Computed values

[r2SCAN+rVV10] Sn2Cd2SbP3 (C2): energy separation between the two highest valence bands = 0.04 eV
[r2SCAN meta-GGA] monoclinic ZnP2: energy separation between the two highest valence bands = 0.00 eV
[r2SCAN+rVV10] Cs2Ag2CaBr6 (C2/m): energy separation between the two highest valence bands = 0.06 eV
[r2SCAN meta-GGA] Cr2BaAsO10 (P-1): energy separation between the two highest valence bands = 0.08 eV
[r2SCAN+rVV10] BiLi2CsI6 (R-3): energy separation between the two highest valence bands = 0.04 eV
[r2SCAN meta-GGA] Ta2ZnO6 (P321): energy separation between the two highest valence bands = 0.01 eV
[r2SCAN meta-GGA] USm2Sr3N6 (C2/m): energy separation between the two highest valence bands = 0.00 eV
[r2SCAN+rVV10] C16H14N2O4 (P-1): energy separation between the two highest valence bands = 0.16 eV
[r2SCAN meta-GGA] V2Na4O7 (C2/m): energy separation between the two highest valence bands = 0.04 eV
[r2SCAN meta-GGA] stannite HgCu2GeS4: energy separation between the two highest valence bands = 0.00 eV
[r2SCAN meta-GGA] PtRaH6 (R-3m): energy separation between the two highest valence bands = 0.00 eV
[r2SCAN meta-GGA] ZnCoKH6 (P312): energy separation between the two highest valence bands = 0.00 eV
[r2SCAN meta-GGA] Na4GeO3 (Cc): energy separation between the two highest valence bands = 0.59 eV
[r2SCAN+rVV10] C10H14Cl2N10O (P2/c): energy separation between the two highest valence bands = 0.00 eV
[r2SCAN+rVV10] CuLaBaTeSe2 (Pnma): energy separation between the two highest valence bands = 0.00 eV
[r2SCAN meta-GGA] scheelite-type ZnSrF4: energy separation between the two highest valence bands = 0.00 eV
[r2SCAN meta-GGA] Na2IrAgH6 (P-3m1): energy separation between the two highest valence bands = 0.00 eV
[r2SCAN meta-GGA] La2SrTeO7 (P2_1/c): energy separation between the two highest valence bands = 0.00 eV
[r2SCAN meta-GGA] RhBiF6 (R-3): energy separation between the two highest valence bands = 0.11 eV
[r2SCAN+rVV10] BaCsAs3 (C2/m): energy separation between the two highest valence bands = 0.80 eV
[r2SCAN+rVV10] GaInCa2Se5 (Cmc2_1): energy separation between the two highest valence bands = 0.02 eV
[r2SCAN meta-GGA] Ca(OH)2 (P21/c): energy separation between the two highest valence bands = 0.00 eV
[r2SCAN+rVV10] Nb2SrTl2O7 (C2/m): energy separation between the two highest valence bands = 0.16 eV
[r2SCAN meta-GGA] Zn2Sr2O2TeSe (P3m1): energy separation between the two highest valence bands = 0.00 eV
[r2SCAN meta-GGA] PtK2S2 (Immm): energy separation between the two highest valence bands = 0.90 eV
[r2SCAN meta-GGA] TiSr6O8 (Fm-3m): energy separation between the two highest valence bands = 0.00 eV
[r2SCAN+rVV10] HgAl2TeSe3 (P1): energy separation between the two highest valence bands = 0.09 eV
[r2SCAN meta-GGA] PdPtS2 (Pmna): energy separation between the two highest valence bands = 0.03 eV
[r2SCAN+rVV10] FrMg4P3 (P4/mmm): energy separation between the two highest valence bands = 0.09 eV
[r2SCAN meta-GGA] CaH4P2O8 (P-1): energy separation between the two highest valence bands = 0.01 eV
[r2SCAN+rVV10] CuCsTeBr6 (C2): energy separation between the two highest valence bands = 0.01 eV
[r2SCAN meta-GGA] MgCa2F6 (P4_2/mnm): energy separation between the two highest valence bands = 0.00 eV